Relaxed structures from a DFT study of Si on As's site at the Ga core of the Lomer edge dislocation in GaAs (F-43m)

They can include metastable forms and reference structures, such as a clean host or a free molecule. Learned potentials proposed many of the starting structures, and made any amorphous part.

The defect in the dipole's cell (As279Ga280Si, net moment 0.9 μB), relaxed in r2SCAN:
560
Lattice="19.9079 -20.1493 -2.0116 19.9108 20.1493 1.9971 0 0 16.0337" pbc="T T T"
Ga 19.96 -17.996 -0.01
As 22.059 -16.591 -0.013
As 18.072 -16.513 -0.01
Ga 20.443 -12.254 -0.011
Ga 24.431 -12.306 -0.014
Ga 16.546 -12.14 -0.008
Ga 12.629 -11.974 -0.005
As 26.511 -10.897 -0.013
As 18.533 -10.755 -0.01
As 22.457 -10.819 -0.013
As 10.612 -10.668 -0.003
As 14.636 -10.674 -0.007
Ga 8.627 -6.669 0
Ga 12.603 -6.669 -0.006
Ga 16.503 -6.561 -0.009
Ga 20.37 -6.476 -0.011
Ga 24.379 -6.473 -0.012
Ga 28.468 -6.383 -0.012
Ga 32.581 -6.379 -0.013
As 10.612 -5.361 -0.004
As 6.721 -5.218 -0.001
As 14.507 -5.22 -0.007
As 18.358 -5.034 -0.009
As 22.32 -5.027 -0.01
As 26.357 -4.977 -0.012
As 34.691 -4.973 -0.013
As 30.523 -4.856 -0.012
Ga 9.398 -1.24 -0.008
Ga 11.834 -1.233 -0.005
Ga 5.539 -0.811 -0.005
Ga 15.674 -0.814 -0.007
Ga 1.546 -0.733 -0.003
Ga 19.691 -0.739 -0.008
Ga 23.728 -0.697 -0.009
Ga 37.324 -0.693 -0.015
Ga 27.818 -0.621 -0.011
Ga 33.231 -0.619 -0.013
As 19.551 -19.403 1.993
Ga 18.292 -15.095 1.993
Ga 22.268 -15.148 1.98
As 20.331 -13.679 1.991
As 24.356 -13.749 1.997
As 16.474 -13.517 1.996
Ga 18.534 -9.361 1.994
Ga 22.456 -9.373 1.99
Ga 26.5 -9.406 1.988
Ga 10.613 -9.325 2.001
Ga 14.629 -9.328 1.997
As 8.601 -8.012 2.003
As 12.622 -8.011 1.998
As 16.58 -7.93 1.996
As 20.473 -7.9 1.993
As 24.465 -7.933 1.992
As 28.51 -7.88 1.991
Ga 10.624 -4.029 2
Ga 6.838 -3.853 2.003
Ga 14.393 -3.857 1.997
Ga 18.162 -3.621 1.995
Ga 22.131 -3.596 1.994
Ga 26.222 -3.521 1.992
Ga 34.83 -3.517 1.991
Ga 30.526 -3.362 1.992
As 8.793 -2.514 1.996
As 12.443 -2.51 2
As 5.111 -2.207 2.001
As 16.114 -2.207 1.997
As 20.05 -2.145 1.996
As 24.059 -2.116 1.995
As 36.989 -2.113 1.99
As 28.223 -2.023 1.993
As 32.825 -2.022 1.991
Ga 13.029 1.931 1.998
Ga 8.127 1.958 1.999
Ga 4.152 2.141 2.001
Ga 17.176 2.103 1.997
Ga 21.191 2.148 1.996
Ga 25.127 2.208 1.996
Ga 35.922 2.208 1.989
Ga 28.788 2.685 1.993
Ga 32.255 2.683 1.992
As 10.621 3.096 1.998
Si 6.252 3.468 1.995
As 14.993 3.465 1.999
As 19.098 3.586 1.997
As 23.067 3.64 1.997
As 26.766 3.937 1.995
As 34.278 3.934 1.991
As 30.522 4.281 1.993
Ga 8.604 7.699 1.998
Ga 12.632 7.717 1.999
Ga 16.707 7.865 1.998
Ga 20.698 7.902 1.997
Ga 24.592 8.012 1.996
Ga 28.507 8.176 1.995
As 10.615 9.24 1.999
As 14.629 9.265 1.999
As 18.685 9.337 1.998
As 22.606 9.4 1.997
As 26.5 9.476 1.997
Ga 24.635 13.593 1.997
Ga 16.761 13.682 1.999
Ga 20.766 13.676 1.997
As 18.818 15.126 1.998
As 22.777 15.116 1.997
Ga 6.405 4.86 3.945
Ga 19.951 -18.002 3.996
As 22.044 -16.569 3.991
As 18.07 -16.511 3.998
Ga 20.443 -12.254 3.994
Ga 24.43 -12.293 3.989
Ga 16.546 -12.14 4
Ga 12.629 -11.974 4.003
As 26.511 -10.891 3.995
As 18.533 -10.755 3.998
As 22.453 -10.814 3.997
As 10.612 -10.668 4.005
As 14.636 -10.674 4.001
Ga 8.627 -6.669 4.007
Ga 12.603 -6.669 4.002
Ga 16.503 -6.561 4
Ga 20.371 -6.476 3.997
Ga 24.379 -6.473 3.996
Ga 28.468 -6.383 3.995
Ga 32.581 -6.379 3.995
As 10.612 -5.361 4.004
As 6.721 -5.218 4.005
As 14.507 -5.22 4.001
As 18.358 -5.034 3.999
As 22.32 -5.027 3.998
As 26.357 -4.977 3.997
As 34.691 -4.973 3.995
As 30.523 -4.856 3.996
Ga 9.398 -1.242 4.007
Ga 11.833 -1.233 4.003
Ga 5.541 -0.809 4.008
Ga 15.674 -0.814 4
Ga 1.547 -0.734 4.009
Ga 19.691 -0.739 4
Ga 23.728 -0.697 3.999
Ga 37.324 -0.693 3.993
Ga 27.818 -0.621 3.997
Ga 33.231 -0.619 3.995
As 7.74 0.513 3.986
As 13.48 0.536 3.998
As 3.662 0.704 3.985
As 17.555 0.698 4
As 21.586 0.747 4
As 25.622 0.82 4
As 35.426 0.82 3.993
As 29.277 1.347 3.998
As 31.765 1.345 3.996
Ga 10.611 4.634 3.994
Ga 14.828 4.911 4.001
Ga 18.882 5.01 4.001
Ga 22.848 5.056 4.001
Ga 26.676 5.31 3.999
Ga 34.37 5.308 3.995
Ga 30.523 5.581 3.997
As 8.576 6.207 4.01
As 12.652 6.213 4.003
As 16.794 6.411 4.003
As 20.812 6.479 4.002
As 24.662 6.635 4
As 28.513 6.842 3.999
As 32.533 6.841 3.996
Ga 10.617 10.743 4.002
Ga 14.64 10.755 4.002
Ga 18.682 10.783 4.002
Ga 22.605 10.794 4.001
Ga 26.508 10.822 4.001
As 16.674 12.222 4.003
As 24.558 12.222 4
As 12.629 12.274 4.003
As 20.664 12.252 4.001
Ga 22.975 16.531 4
Ga 19.011 16.56 4.001
As 21.088 18.009 4
As 19.549 -19.402 6.002
Ga 18.291 -15.096 6.002
Ga 22.26 -15.148 5.997
As 20.329 -13.676 6
As 24.347 -13.745 5.997
As 16.474 -13.517 6.005
Ga 18.534 -9.361 6.002
Ga 22.455 -9.37 6
Ga 26.5 -9.402 5.998
Ga 10.613 -9.325 6.009
Ga 14.63 -9.328 6.005
As 8.601 -8.012 6.011
As 12.622 -8.012 6.006
As 16.581 -7.93 6.004
As 20.472 -7.899 6.003
As 24.465 -7.932 6.001
As 28.51 -7.879 6
Ga 10.624 -4.031 6.01
Ga 6.838 -3.857 6.011
Ga 14.393 -3.858 6.005
Ga 18.162 -3.622 6.003
Ga 22.132 -3.596 6.002
Ga 26.222 -3.521 6.001
Ga 34.829 -3.517 5.999
Ga 30.525 -3.362 6
As 8.793 -2.519 6.008
As 12.443 -2.511 6.008
As 5.11 -2.213 6.008
As 16.114 -2.208 6.004
As 20.05 -2.145 6.004
As 24.059 -2.116 6.003
As 36.988 -2.114 5.997
As 28.223 -2.022 6.002
As 32.825 -2.022 5.999
Ga 8.158 1.895 5.995
Ga 13.034 1.914 6.004
Ga 4.058 2.09 5.999
Ga 17.174 2.101 6.004
Ga 21.189 2.148 6.004
Ga 25.127 2.208 6.004
Ga 35.921 2.208 5.997
Ga 28.788 2.685 6.002
Ga 32.255 2.683 6
As 10.609 3.102 6.001
As 6.232 3.471 6.001
As 14.987 3.465 6.006
As 19.095 3.585 6.006
As 23.066 3.64 6.005
As 26.766 3.937 6.003
As 34.278 3.935 5.999
As 30.522 4.281 6.001
Ga 8.605 7.71 6
Ga 12.632 7.717 6.005
Ga 16.706 7.865 6.006
Ga 20.698 7.902 6.006
Ga 24.591 8.012 6.005
Ga 28.507 8.176 6.003
As 10.617 9.243 6.009
As 14.628 9.265 6.007
As 18.685 9.337 6.007
As 22.606 9.4 6.005
As 26.5 9.476 6.005
Ga 24.635 13.593 6.005
Ga 16.761 13.682 6.007
Ga 20.766 13.677 6.006
As 18.818 15.126 6.005
As 22.777 15.116 6.004
Ga 19.948 -18.004 8.007
As 22.041 -16.568 8.004
As 18.07 -16.511 8.007
Ga 20.442 -12.254 8.005
Ga 24.432 -12.293 8.003
Ga 16.546 -12.14 8.009
Ga 12.629 -11.974 8.012
As 26.511 -10.89 8.004
As 18.533 -10.754 8.007
As 22.454 -10.816 8.004
As 10.612 -10.668 8.013
As 14.636 -10.674 8.01
Ga 8.627 -6.67 8.016
Ga 12.604 -6.67 8.011
Ga 16.503 -6.562 8.008
Ga 20.37 -6.475 8.006
Ga 24.379 -6.472 8.005
Ga 28.467 -6.382 8.004
Ga 32.582 -6.378 8.004
As 10.614 -5.363 8.013
As 6.72 -5.221 8.014
As 14.508 -5.22 8.009
As 18.358 -5.034 8.007
As 22.32 -5.027 8.007
As 26.357 -4.976 8.005
As 34.691 -4.973 8.003
As 30.523 -4.855 8.004
Ga 9.398 -1.24 8.011
Ga 11.834 -1.236 8.012
Ga 5.543 -0.824 8.014
Ga 15.677 -0.817 8.009
Ga 1.535 -0.742 8.014
Ga 19.691 -0.74 8.009
Ga 23.728 -0.697 8.007
Ga 37.321 -0.695 8.002
Ga 27.818 -0.621 8.006
Ga 33.23 -0.619 8.003
As 7.74 0.519 8.008
As 13.481 0.531 8.009
As 3.667 0.694 8.01
As 17.555 0.698 8.009
As 21.586 0.747 8.008
As 25.622 0.82 8.008
As 35.425 0.821 8.001
As 29.278 1.347 8.006
As 31.765 1.345 8.005
Ga 10.611 4.627 8.006
Ga 6.403 4.894 8.008
Ga 14.825 4.909 8.01
Ga 18.88 5.009 8.01
Ga 22.847 5.056 8.009
Ga 26.676 5.31 8.007
Ga 34.37 5.308 8.003
Ga 30.523 5.581 8.006
As 8.579 6.208 8.009
As 12.647 6.211 8.01
As 16.791 6.41 8.011
As 20.81 6.479 8.01
As 24.662 6.635 8.009
As 28.513 6.842 8.007
As 32.533 6.841 8.005
Ga 10.618 10.745 8.011
Ga 14.639 10.755 8.011
Ga 18.682 10.783 8.011
Ga 22.604 10.793 8.009
Ga 26.508 10.822 8.009
As 16.674 12.221 8.011
As 24.558 12.222 8.008
As 12.629 12.275 8.012
As 20.664 12.252 8.009
Ga 22.973 16.527 8.01
Ga 19.008 16.556 8.01
As 21.085 18.004 8.007
As 19.549 -19.402 10.013
Ga 18.291 -15.096 10.012
Ga 22.26 -15.148 10.013
As 20.329 -13.676 10.01
As 24.347 -13.744 10.008
As 16.474 -13.517 10.013
Ga 18.534 -9.361 10.012
Ga 22.455 -9.369 10.008
Ga 26.5 -9.402 10.011
Ga 10.613 -9.326 10.018
Ga 14.63 -9.329 10.014
As 8.601 -8.012 10.02
As 12.623 -8.012 10.015
As 16.581 -7.931 10.012
As 20.472 -7.898 10.009
As 24.465 -7.932 10.009
As 28.51 -7.878 10.008
Ga 10.621 -4.03 10.017
Ga 6.839 -3.859 10.02
Ga 14.393 -3.859 10.013
Ga 18.163 -3.622 10.012
Ga 22.132 -3.596 10.011
Ga 26.221 -3.521 10.01
Ga 34.828 -3.518 10.008
Ga 30.525 -3.362 10.009
As 8.791 -2.517 10.013
As 12.442 -2.513 10.017
As 5.111 -2.215 10.018
As 16.114 -2.209 10.014
As 20.05 -2.145 10.013
As 24.059 -2.116 10.012
As 36.987 -2.114 10.006
As 28.223 -2.023 10.01
As 32.825 -2.022 10.008
Ga 8.176 1.901 10.014
Ga 13.04 1.91 10.015
Ga 4.051 2.091 10.017
Ga 17.175 2.101 10.013
Ga 21.189 2.148 10.013
Ga 25.127 2.208 10.013
Ga 35.92 2.208 10.006
Ga 28.788 2.685 10.01
Ga 32.255 2.683 10.009
As 10.611 3.103 10.015
As 6.235 3.46 10.014
As 14.987 3.466 10.015
As 19.095 3.586 10.014
As 23.066 3.64 10.014
As 26.766 3.937 10.011
As 34.277 3.935 10.008
As 30.522 4.281 10.01
Ga 8.6 7.708 10.015
Ga 12.629 7.715 10.015
Ga 16.705 7.864 10.015
Ga 20.697 7.902 10.014
Ga 24.591 8.012 10.013
Ga 28.507 8.176 10.012
As 10.614 9.24 10.015
As 14.626 9.264 10.015
As 18.683 9.336 10.015
As 22.605 9.4 10.013
As 26.499 9.476 10.013
Ga 24.634 13.59 10.014
Ga 16.76 13.681 10.015
Ga 20.765 13.675 10.014
As 18.817 15.124 10.014
As 22.776 15.113 10.013
Ga 19.951 -18.002 12.019
As 22.044 -16.568 12.018
As 18.07 -16.511 12.016
Ga 20.443 -12.254 12.017
Ga 24.429 -12.292 12.018
Ga 16.545 -12.14 12.018
Ga 12.629 -11.974 12.02
As 26.511 -10.891 12.013
As 18.533 -10.755 12.016
As 22.453 -10.813 12.01
As 10.612 -10.668 12.022
As 14.636 -10.674 12.018
Ga 8.627 -6.67 12.025
Ga 12.604 -6.67 12.02
Ga 16.503 -6.562 12.017
Ga 20.371 -6.476 12.015
Ga 24.379 -6.473 12.014
Ga 28.468 -6.383 12.014
Ga 32.581 -6.379 12.012
As 10.613 -5.362 12.02
As 6.72 -5.22 12.024
As 14.508 -5.22 12.018
As 18.359 -5.035 12.016
As 22.32 -5.027 12.015
As 26.357 -4.977 12.014
As 34.69 -4.973 12.012
As 30.523 -4.856 12.013
Ga 9.399 -1.24 12.018
Ga 11.834 -1.237 12.02
Ga 5.543 -0.824 12.023
Ga 15.677 -0.817 12.018
Ga 1.535 -0.742 12.024
Ga 19.691 -0.74 12.017
Ga 23.728 -0.698 12.016
Ga 37.321 -0.695 12.011
Ga 27.818 -0.621 12.015
Ga 33.23 -0.619 12.012
As 7.74 0.519 12.018
As 13.481 0.531 12.022
As 3.667 0.694 12.024
As 17.554 0.698 12.018
As 21.586 0.747 12.017
As 25.622 0.82 12.017
As 35.425 0.821 12.01
As 29.277 1.347 12.014
As 31.764 1.345 12.013
Ga 10.61 4.627 12.024
Ga 6.403 4.896 12.023
Ga 14.824 4.909 12.021
Ga 18.88 5.009 12.019
Ga 22.847 5.056 12.018
Ga 26.676 5.31 12.016
Ga 34.37 5.308 12.012
Ga 30.523 5.581 12.014
As 8.579 6.208 12.022
As 12.647 6.211 12.02
As 16.791 6.41 12.019
As 20.81 6.478 12.018
As 24.662 6.635 12.017
As 28.513 6.842 12.016
As 32.533 6.841 12.013
Ga 10.617 10.745 12.02
Ga 14.639 10.755 12.019
Ga 18.681 10.782 12.019
Ga 22.604 10.793 12.018
Ga 26.508 10.821 12.018
As 16.673 12.221 12.019
As 24.558 12.221 12.017
As 12.629 12.275 12.019
As 20.663 12.251 12.018
Ga 22.972 16.525 12.017
Ga 19.006 16.555 12.018
As 21.085 18.003 12.016
As 19.55 -19.403 14.022
Ga 18.292 -15.096 14.022
Ga 22.267 -15.148 14.03
As 20.331 -13.679 14.019
As 24.356 -13.748 14.007
As 16.474 -13.517 14.022
Ga 18.534 -9.361 14.02
Ga 22.456 -9.373 14.018
Ga 26.5 -9.406 14.02
Ga 10.613 -9.325 14.027
Ga 14.629 -9.328 14.022
As 8.601 -8.012 14.029
As 12.622 -8.011 14.024
As 16.58 -7.931 14.021
As 20.473 -7.9 14.019
As 24.465 -7.934 14.018
As 28.51 -7.88 14.017
Ga 10.624 -4.03 14.026
Ga 6.838 -3.857 14.029
Ga 14.393 -3.858 14.022
Ga 18.163 -3.622 14.021
Ga 22.132 -3.596 14.02
Ga 26.222 -3.522 14.018
Ga 34.828 -3.518 14.016
Ga 30.525 -3.362 14.017
As 8.793 -2.518 14.019
As 12.443 -2.511 14.026
As 5.109 -2.213 14.027
As 16.114 -2.208 14.023
As 20.051 -2.145 14.021
As 24.059 -2.116 14.02
As 36.987 -2.114 14.015
As 28.223 -2.023 14.019
As 32.825 -2.022 14.016
Ga 8.158 1.897 14.033
Ga 13.034 1.914 14.026
Ga 4.057 2.09 14.036
Ga 17.174 2.101 14.022
Ga 21.189 2.148 14.021
Ga 25.127 2.208 14.021
Ga 35.921 2.208 14.015
Ga 28.788 2.685 14.019
Ga 32.255 2.683 14.018
As 10.608 3.102 14.029
As 6.232 3.471 14.025
As 14.987 3.465 14.025
As 19.095 3.586 14.023
As 23.066 3.64 14.022
As 26.766 3.937 14.02
As 34.277 3.935 14.017
As 30.522 4.281 14.018
Ga 8.605 7.71 14.032
Ga 12.631 7.717 14.025
Ga 16.706 7.865 14.023
Ga 20.698 7.902 14.023
Ga 24.591 8.012 14.022
Ga 28.507 8.176 14.02
As 10.617 9.244 14.022
As 14.628 9.265 14.023
As 18.684 9.337 14.023
As 22.606 9.399 14.022
As 26.499 9.476 14.022
Ga 24.634 13.59 14.022
Ga 16.76 13.681 14.023
Ga 20.764 13.674 14.022
As 18.816 15.124 14.022
As 22.776 15.113 14.021
As 7.738 0.514 16.038
As 13.48 0.536 16.033
As 3.662 0.704 16.049
As 17.555 0.698 16.026
As 21.586 0.747 16.025
As 25.622 0.82 16.025
As 35.426 0.82 16.019
As 29.277 1.347 16.023
As 31.764 1.345 16.022
Ga 10.611 4.634 16.037
Ga 14.827 4.91 16.029
Ga 18.882 5.01 16.027
Ga 22.848 5.056 16.026
Ga 26.676 5.31 16.024
Ga 34.37 5.308 16.021
Ga 30.523 5.581 16.023
As 8.575 6.207 16.021
As 12.651 6.213 16.028
As 16.793 6.411 16.028
As 20.812 6.479 16.027
As 24.662 6.635 16.026
As 28.513 6.842 16.024
As 32.533 6.841 16.022
Ga 10.617 10.743 16.029
Ga 14.639 10.755 16.028
Ga 18.682 10.783 16.028
Ga 22.604 10.793 16.026
Ga 26.508 10.821 16.026
As 16.674 12.221 16.028
As 24.558 12.222 16.026
As 12.628 12.274 16.028
As 20.664 12.252 16.027
Ga 22.972 16.527 16.024
Ga 19.007 16.557 16.026
As 21.085 18.005 16.027
Ga 6.403 4.86 16.085
